Simulation summary

With harmonic transition-state theory on rev-vdW-DF2, we obtain for *Ru(PF3) → *Ru + *PF3 on Ru(0001) (remark: this method missed its lab check on barriers) a lg(k_rev/s⁻¹) at 300 °C, site-normalised, unit coverages of 8.6.